Calculated properties

| Formula | Space group | Case | Functional | Remark | Result |
|---|---|---|---|---|---|
| an N vacancy with added O near the interface of Si3N4 on the polar faces of Al0.25Ga0.75N | - | 1.4 Å into the Al0.25Ga0.75N from interface 1, the metal face, (0001), of Al0.25Ga0.75N against Si3N4 | DFT (r2SCAN) | one site in one model; not checked against measurements | passivation reaction energy (negative if exothermic) exchanging atoms with O2 molecules (Fermi level at mid-gap of Al0.25Ga0.75N) -5.28 eV; passivation reaction energy (negative if exothermic) from H2O, releasing H2 (Fermi level at mid-gap of Al0.25Ga0.75N) -2.80 eV |
| polar-oriented GaN with SiO<sub>2</sub> overlayers | - | Si atom (bonded to 3 O at 1.58 to 1.60 Å and 1 F at 1.68 Å; bonded to the added F; 2.0 Å into the amorphous SiO2 from the interface at the Ga face (0001) of GaN) at an O vacancy with added F (charge +1; 1.0 Å into the amorphous SiO2 from the interface at the Ga face (0001) of GaN) in a stack | r2SCAN ΔSCF on HSE06 geometries | atoms' shifts narrowly missed their lab check; one small model of the interface; the frozen core made Si's shifts 12% too large in test molecules | core-level Si 2p binding-energy shift (relative to the same atom without the defect) 1.37 eV |
| amorphous ternary oxide containing indium and gallium in a mole ratio of 1 to 2 | - | O atom (bonded to 1 In and 2 Ga; 2.61 Å from the defect) at interstitial H (charge +1; as a hydroxyl; nearest metals Ga at 2.3 Å, In at 2.6 Å, In at 2.6 Å, Ga at 2.7 Å and Ga at 2.7 Å) | LAK on r2SCAN geometries | such values missed their lab check; a learned potential made the glass; the sign means little, as η is near 1 | quadrupole coupling C_Q of ¹⁷O -4.83 MHz |
| interstitial B near the a-Al<sub>2</sub>O<sub>3</sub>/a-InGaZn<sub>4</sub>O<sub>7</sub> interface | - | 1.2 Å into the amorphous InGaZn4O7 from interface 1, bonded to 3 O at charge +3, bonded to 3 O at charge +1 | HISS | one site in one model; one charge is only metastable; the glass itself may hold the carrier; includes a wider rearrangement of the stack; not converged with the cell's size; its depth differs with its charge; the same calculation in HSE06 missed its lab check | transition level above valence band of amorphous InGaZn4O7 (+3/+1) 3.94 eV |
| antipolar Pbca-HfO<sub>2</sub> with 3.12% of the host cations replaced by calcium and 6.25% by tantalum | - | stress-free, one quasi-random Hf29Ta2CaO64 cell | r2SCAN+rVV10 | - | effective coordination number of Ta 6.7; mean bond length of Ta 2.049 Å; effective coordination number of Hf 6.8; mean bond length of Hf 2.133 Å; effective coordination number of Ca 6.8; mean bond length of Ca 2.294 Å |
| the reaction Si2H6* → 2 SiH3* on Si-terminated CoSi2(111) precovered with 6.3 CH2CHCH2 per nm² | - | 1.12 nm² cell | rev-vdW-DF2 | this method missed its lab check on clean surfaces' barriers; the surface itself rearranges; the layer rearranges into a higher form than its reference, and a lower one may exist; the search may have missed a lower arrangement of the layer; no saddle, and the path may rise further | energy of the proposed path's top above the separately adsorbed products 1.95 eV |
| SiC | F-43m | O on C's site at the C core of the 90° Shockley partial, Burgers vector 1/6⟨112⟩, line along ⟨110⟩, glide plane (111), core structure: glide set, with the double-period reconstruction, one defect per 12.3 Å of line | HSE06 on r2SCAN geometries | the same calculation in r2SCAN missed its lab check in Si | binding energy to the dislocation (positive if they attract, Fermi level 0.55 eV above the valence band) 0.62 eV; binding energy to the dislocation (positive if they attract, Fermi level 2.23 eV above the valence band) 3.59 eV |
| amorphous ternary oxide containing indium and gallium in a mole ratio of 1 to 5 | - | O atom (bonded to 3 Ga; 3.16 Å from the defect) at an O vacancy (charge 0; the missing O was bonded to 3 Ga; nearest metals Ga at 1.5 Å, Ga at 1.6 Å, Ga at 2.3 Å, In at 3.5 Å and Ga at 3.7 Å) | DFT (r2SCAN) | not checked against measurements; a learned potential made the glass; with the core hole its sign may differ | initial-state O 1s binding-energy shift (relative to its element's mean in the defect-free film) 0.16 eV; initial-state O 1s binding-energy shift (relative to the same atom without the defect) -0.17 eV |
| WS<sub>2</sub> | - | primary W recoil, 2H polytype, bonded to 6 S, 150-atom cell at 0 K, at r2SCAN+rVV10's lattice, kicked about 3° off [0001], 48° from pointing at a bonded neighbour, on a line that passes 0.2 Å from the S atom 4.7 Å ahead, one trajectory after a recoil of 15.7 eV | PBEsol on r2SCAN geometries | not checked against measurements | potential energy over the perfect crystal's (at the trajectory's highest frame) 12.98 eV |
| the aqueous cleavage of the Ge-N bond of GeF3-NHGe(OH)3 (a cluster model of the oxidised surface of a nitride of Ge) by water | - | 3 further explicit waters, in pure water, associative path | PBE0-D3(BJ)/SMD//B3LYP-D4 | this method missed its lab check | Gibbs energy of the reactant complex relative to the separated reactants (25 °C) 7.2 kJ/mol; Gibbs energy of the first intermediate relative to the separated reactants (adduct, 25 °C) -16.3 kJ/mol; Gibbs energy of the second intermediate relative to the separated reactants (adduct, 25 °C) -28.0 kJ/mol; Gibbs energy of the third transition state relative to the separated reactants (H transfer, 25 °C) -23.7 kJ/mol; Gibbs energy of the third intermediate relative to the separated reactants (adduct, 25 °C) -36.8 kJ/mol; Gibbs energy of the fourth transition state relative to the separated reactants (Ge-O forms, 25 °C) -20.4 kJ/mol |
| Y<sub>2</sub>O<sub>3</sub> in the amorphous state | - | reaction Y-O + NH3 → Y-NH2 + H-O of one molecule with one Y-O bond, at one 2.44 Å bond picked as typical, with the attacked Y bonded to 6 O, and the leaving O to 4 Y at angles of 100°, 106° and 142° to the bond | PBE0-D3(BJ) on r2SCAN+rVV10 geometries | a learned potential made the glass; the attacked bond doesn't fully break | calculated gap of the cell at Γ (at the transition state) 5.84 eV; calculated gap of the cell at Γ (in the product) 5.48 eV |
| amorphous Ga-Zn oxide (Ga:Zn = 2:1) | - | Zn atom (bonded to 4 O; 3.94 Å from the defect) at interstitial H (charge -1; as a hydroxyl; nearest metals Zn at 2.3 Å, Ga at 2.4 Å, Ga at 2.5 Å, Zn at 2.6 Å and Ga at 3.3 Å) | DFT (r2SCAN) | not checked against measurements; a learned potential made the glass; it may ionize in a larger cell; metals trap two of the electrons; without the cell's charged background, about 0.2 eV higher per unit of positive charge; with the core hole its sign may differ | initial-state Zn 1s binding-energy shift (relative to its element's mean in the defect-free film) 0.26 eV; initial-state Zn 1s binding-energy shift (relative to the same atom without the defect) -0.30 eV |